First-principles data

Calculations on the reaction Cu(hfac)2(g) + 2 Al(CH3)3(g) + 21/2 H2(g) → CuAl(s) + Al(hfac)(CH3)2(g) + CH3CCH(g) + C2H4(g) + 4 CH4(g) + 2 H2O(g) + 6 HF(g) (hfac: hexafluoroacetylacetonate) with r²SCAN+rVV10//rev-vdW-DF2 (remark: this method missed its lab check, putting depositions too far uphill) yield an electronic reaction energy ΔE$_r$ of -8.86 eV, a reaction free energy at 200 °C with each gas at 1 bar of -9.11 eV, a reaction free energy at 300 °C with each gas at 1 bar of -9.47 eV and a reaction free energy at 400 °C with each gas at 1 bar of -9.79 eV.
With rev-vdW-DF2, we obtain for the reaction ZrCpCl3(g) + Si2Cl6(g) + 7 H2(g) → ZrSi2(s) + 5/2 C2H4(g) + 9 HCl(g) (remark: this method missed its lab check, putting depositions too far uphill) an electronic reaction energy ΔE$_r$ of 7.80 eV, a reaction free energy at 200 °C with each gas at 1 bar of 5.96 eV, a reaction free energy at 300 °C with each gas at 1 bar of 5.52 eV and a reaction free energy at 400 °C with each gas at 1 bar of 5.09 eV.
Calculations on conversion of one MoF$_6$(g) with 3 SiH$_4$(g) to Mo(s), releasing 3 SiF$_2$(g) and 6 H$_2$(g) with optB88-vdW//rev-vdW-DF2 (remark: this method missed its lab check, putting depositions too far uphill) yield an electronic reaction energy ΔE$_r$ of -1.71 eV, a reaction free energy at 200 °C with each gas at 1 bar of -5.25 eV, a reaction free energy at 300 °C with each gas at 1 bar of -5.92 eV and a reaction free energy at 400 °C with each gas at 1 bar of -6.60 eV.
Calculations on the reaction Cu(hfac)2(g) + 16 O3(g) + 5 H2(g) → Cu(s) + 10 CO2(g) + 16 O2(g) + 12 HF(g) (hfac: hexafluoroacetylacetonate) with r²SCAN+rVV10//rev-vdW-DF2 (remark: this method missed its lab check, putting depositions too far uphill) yield an electronic reaction energy ΔE$_r$ of -67.29 eV, a reaction free energy at 200 °C with each gas at 1 bar of -78.24 eV, a reaction free energy at 300 °C with each gas at 1 bar of -80.65 eV and a reaction free energy at 400 °C with each gas at 1 bar of -83.03 eV.
Calculations on the reaction Ir(CH2CHCH2)(CO)3(g) + 3/4 N2H4(g) → Ir(s) + 3/2 C2H4(g) + 3 CO(g) + H2(g) + 3/4 N2(g) with RPBE//rev-vdW-DF2 (remark: this method missed its lab check, putting depositions too far uphill) yield an electronic reaction energy ΔE$_r$ of 1.57 eV, a reaction free energy at 200 °C with each gas at 1 bar of -1.90 eV, a reaction free energy at 300 °C with each gas at 1 bar of -2.52 eV and a reaction free energy at 400 °C with each gas at 1 bar of -3.14 eV.
Calculations on the overall deposition reaction WOCl$_4$(g) + 2 H$_2$O(g) → W(s) + 3/2 O$_2$(g) + 4 HCl(g) with optB88-vdW//rev-vdW-DF2 (remark: this method missed its lab check, putting depositions too far uphill) yield an electronic reaction energy ΔE$_r$ of 8.87 eV, a reaction free energy at 200 °C with each gas at 1 bar of 6.91 eV, a reaction free energy at 300 °C with each gas at 1 bar of 6.59 eV and a reaction free energy at 400 °C with each gas at 1 bar of 6.26 eV.
Calculations on the reaction HfCp2Cl2(g) + 15/8 SiH3Cl(g) → HfSi(s) + 13/8 CpH(g) + 7/8 SiCl2(g) + 15/16 C2H4(g) + 17/8 HCl(g) with RPBE//rev-vdW-DF2 (remark: this method missed its lab check, putting depositions too far uphill) yield an electronic reaction energy ΔE$_r$ of 4.01 eV, a reaction free energy at 200 °C with each gas at 1 bar of 2.10 eV, a reaction free energy at 300 °C with each gas at 1 bar of 1.70 eV and a reaction free energy at 400 °C with each gas at 1 bar of 1.30 eV.
With rev-vdW-DF2, we obtain for the reaction 5 AlH3(N(CH3)3)(g) + ZrI4(g) → ZrAl3(s) + 2 AlHI2(g) + 5 N(CH3)3(g) + 13/2 H2(g) (remark: this method missed its lab check, putting depositions too far uphill) an electronic reaction energy ΔE$_r$ of 0.34 eV, a reaction free energy at 200 °C with each gas at 1 bar of -4.41 eV, a reaction free energy at 300 °C with each gas at 1 bar of -5.32 eV and a reaction free energy at 400 °C with each gas at 1 bar of -6.24 eV.
With RPBE//rev-vdW-DF2, we obtain for the balanced reaction 5 MoOCl$_4$ + 32 SiHCl$_3$ → Mo$_5$Si$_3$ + 29 SiCl$_4$ + 11 H$_2$ + 5 H$_2$O (solid Mo$_5$Si$_3$, all other species gaseous) (remark: this method missed its lab check, putting depositions too far uphill) an electronic reaction energy ΔE$_r$ of -10.92 eV, a reaction free energy at 200 °C with each gas at 1 bar of -12.45 eV, a reaction free energy at 300 °C with each gas at 1 bar of -12.81 eV and a reaction free energy at 400 °C with each gas at 1 bar of -13.17 eV.
With optB88-vdW//rev-vdW-DF2, we obtain for the reaction 2 NiCp(NO)(g) + 3 Al(CH3)3(g) → Ni2Al3(s) + 2 CpH(g) + HCN(g) + 2 CO(g) + 1/2 N2(g) + 6 CH4(g) (remark: this method missed its lab check, putting depositions too far uphill) an electronic reaction energy ΔE$_r$ of -5.87 eV, a reaction free energy at 200 °C with each gas at 1 bar of -9.35 eV, a reaction free energy at 300 °C with each gas at 1 bar of -10.03 eV and a reaction free energy at 400 °C with each gas at 1 bar of -10.70 eV.
Calculations on the reaction TiCl$_4$(g) + 3 SiH$_3$N(CH$_3$)$_2$(g) → TiSi(s) + 3 CH$_3$NCH$_2$(g) + 2 SiCl$_2$(g) + 6 H$_2$(g) with r²SCAN+rVV10//rev-vdW-DF2 (remark: this method missed its lab check, putting depositions too far uphill) yield an electronic reaction energy ΔE$_r$ of 8.29 eV, a reaction free energy at 200 °C with each gas at 1 bar of 3.21 eV, a reaction free energy at 300 °C with each gas at 1 bar of 2.31 eV and a reaction free energy at 400 °C with each gas at 1 bar of 1.41 eV.
Calculations on the reaction 3 HfCl4(g) + 4 NH3(g) → Hf3N4(s) + 12 HCl(g) with r²SCAN+rVV10//rev-vdW-DF2 (remark: this method missed its lab check, putting depositions too far uphill) yield an electronic reaction energy ΔE$_r$ of 8.38 eV, a reaction free energy at 200 °C with each gas at 1 bar of 4.75 eV, a reaction free energy at 300 °C with each gas at 1 bar of 4.23 eV and a reaction free energy at 400 °C with each gas at 1 bar of 3.70 eV.
With r²SCAN+rVV10//rev-vdW-DF2, we obtain for the reaction TiCpCl3(g) + 7/2 SiH2Cl2(g) → TiSi2(s) + 3/2 SiCl2(g) + 5/2 C2H2(g) + 7 HCl(g) (remark: this method missed its lab check, putting depositions too far uphill) an electronic reaction energy ΔE$_r$ of 14.62 eV, a reaction free energy at 200 °C with each gas at 1 bar of 9.79 eV, a reaction free energy at 300 °C with each gas at 1 bar of 8.87 eV and a reaction free energy at 400 °C with each gas at 1 bar of 7.95 eV.
Calculations on the reaction Sc(Me-amd)3(g) + SiH4(g) → ScSi(s) + 3 C2H2(g) + 6 HCN(g) + 19/2 H2(g) (Me-amd: N,N'-dimethylacetamidinate) with RPBE//rev-vdW-DF2 (remark: this method missed its lab check, putting depositions too far uphill) yield an electronic reaction energy ΔE$_r$ of 18.27 eV, a reaction free energy at 200 °C with each gas at 1 bar of 4.93 eV, a reaction free energy at 300 °C with each gas at 1 bar of 2.65 eV and a reaction free energy at 400 °C with each gas at 1 bar of 0.35 eV.
Calculations on the reaction MoF6(g) + 14 SiHCl3(g) → MoSi2(s) + 21/2 SiCl4(g) + 3/2 SiF4(g) + 7 H2(g) with r²SCAN+rVV10//rev-vdW-DF2 (remark: this method missed its lab check, putting depositions too far uphill) yield an electronic reaction energy ΔE$_r$ of -7.98 eV, a reaction free energy at 200 °C with each gas at 1 bar of -9.22 eV, a reaction free energy at 300 °C with each gas at 1 bar of -9.42 eV and a reaction free energy at 400 °C with each gas at 1 bar of -9.63 eV.
With r²SCAN+rVV10//rev-vdW-DF2, we obtain for the reaction Rh(C2H4)2(acac)(g) + 7/2 N2H4(g) → Rh(s) + 7 HCN(g) + 2 CO(g) + 11 H2(g) (acac: acetylacetonate) (remark: this method missed its lab check, putting depositions too far uphill) an electronic reaction energy ΔE$_r$ of 12.92 eV, a reaction free energy at 200 °C with each gas at 1 bar of -0.22 eV, a reaction free energy at 300 °C with each gas at 1 bar of -2.35 eV and a reaction free energy at 400 °C with each gas at 1 bar of -4.51 eV.
With r²SCAN+rVV10//rev-vdW-DF2, we obtain for the reaction 23 Mo2N(s) + Mo(C6H6)2(g) → 12 Mo2C(s) + 23 MoN(s) + 6 H2(g) (remark: this method missed its lab check, putting depositions too far uphill) an electronic reaction energy ΔE$_r$ of -8.81 eV, a reaction free energy at 200 °C with each gas at 1 bar of -11.66 eV, a reaction free energy at 300 °C with each gas at 1 bar of -11.96 eV and a reaction free energy at 400 °C with each gas at 1 bar of -12.25 eV.
Calculations on the reaction 1/2 [Cu(iPr-amd)]2(g) + 7/2 [AlH(CH3)2]2(g) → CuAl2(s) + Al(iPr-amd)(CH3)2(g) + 4 Al(CH3)3(g) + 7/2 H2(g) (iPr-amd: N,N'-diisopropylacetamidinate) with RPBE//rev-vdW-DF2 (remark: this method missed its lab check, putting depositions too far uphill) yield an electronic reaction energy ΔE$_r$ of -0.49 eV, a reaction free energy at 200 °C with each gas at 1 bar of -3.78 eV, a reaction free energy at 300 °C with each gas at 1 bar of -4.41 eV and a reaction free energy at 400 °C with each gas at 1 bar of -5.04 eV.
Calculations on the reaction 32/5 Ti5Si3(s) + TiCpCl3(g) → 24/5 Ti5Si4(s) + 3/2 TiCl2(s) + 5/2 TiH2(s) + 5 TiC(s) with rev-vdW-DF2 (remark: this method missed its lab check, putting depositions too far uphill) yield an electronic reaction energy ΔE$_r$ of -9.52 eV, a reaction free energy at 200 °C with each gas at 1 bar of -8.27 eV, a reaction free energy at 300 °C with each gas at 1 bar of -7.92 eV and a reaction free energy at 400 °C with each gas at 1 bar of -7.57 eV.
Calculations on the reaction 22 TiSi(s) + Ti(C6H6)2(g) → 11 TiSi2(s) + 12 TiC(s) + 6 H2(g) with optB88-vdW//rev-vdW-DF2 (remark: this method missed its lab check, putting depositions too far uphill) yield an electronic reaction energy ΔE$_r$ of -7.10 eV, a reaction free energy at 200 °C with each gas at 1 bar of -11.39 eV, a reaction free energy at 300 °C with each gas at 1 bar of -11.97 eV and a reaction free energy at 400 °C with each gas at 1 bar of -12.55 eV.
Calculations on the reaction Ru(PhEt)(chd)(g) + 1/2 O2(g) → Ru(s) + PhEt(g) + C6H6(g) + H2O(g) (PhEt: ethylbenzene, chd: 1,3-cyclohexadiene) with rev-vdW-DF2 (remark: this method missed its lab check, putting depositions too far uphill) yield an electronic reaction energy ΔE$_r$ of -3.41 eV, a reaction free energy at 200 °C with each gas at 1 bar of -4.65 eV, a reaction free energy at 300 °C with each gas at 1 bar of -4.90 eV and a reaction free energy at 400 °C with each gas at 1 bar of -5.15 eV.
With r²SCAN+rVV10//rev-vdW-DF2, we obtain for the reaction Ni(acac)2(g) + 1/2 Si2H6(g) → NiSi(s) + 2 Hacac(g) + 1/2 H2(g) (Hacac: acetylacetone (enol), acac: acetylacetonate) (remark: this method missed its lab check, putting depositions too far uphill) an electronic reaction energy ΔE$_r$ of -1.58 eV, a reaction free energy at 200 °C with each gas at 1 bar of -2.23 eV, a reaction free energy at 300 °C with each gas at 1 bar of -2.38 eV and a reaction free energy at 400 °C with each gas at 1 bar of -2.52 eV.
With r²SCAN+rVV10//rev-vdW-DF2, we obtain for the reaction Ni(dmap)2(g) + 2 Al(CH3)3(g) → Ni(s) + 2 Al(dmap)(CH3)2(g) + C2H2(g) + 2 H2(g) (dmap: 1-dimethylamino-2-propoxide) (remark: this method missed its lab check, putting depositions too far uphill) an electronic reaction energy ΔE$_r$ of -0.70 eV, a reaction free energy at 200 °C with each gas at 1 bar of -2.02 eV, a reaction free energy at 300 °C with each gas at 1 bar of -2.22 eV and a reaction free energy at 400 °C with each gas at 1 bar of -2.43 eV.
With r²SCAN+rVV10//rev-vdW-DF2, we obtain for the reaction Co(tmeda)Cl2(g) + H2O(g) → Co(s) + tmeda(g) + 1/2 O2(g) + 2 HCl(g) (tmeda: tetramethylethylenediamine) (remark: this method missed its lab check, putting depositions too far uphill) an electronic reaction energy ΔE$_r$ of 3.96 eV, a reaction free energy at 200 °C with each gas at 1 bar of 2.75 eV, a reaction free energy at 300 °C with each gas at 1 bar of 2.55 eV and a reaction free energy at 400 °C with each gas at 1 bar of 2.35 eV.
With rev-vdW-DF2, we obtain for the reaction 5 Ti(N(CH3)2)4(g) + 6 SiH3Cl(g) → Ti5Si3(s) + 3 SiH2Cl2(g) + 20 CH3NCH2(g) + 16 H2(g) (remark: this method missed its lab check, putting depositions too far uphill) an electronic reaction energy ΔE$_r$ of 26.05 eV, a reaction free energy at 200 °C with each gas at 1 bar of 4.34 eV, a reaction free energy at 300 °C with each gas at 1 bar of 0.55 eV and a reaction free energy at 400 °C with each gas at 1 bar of -3.27 eV.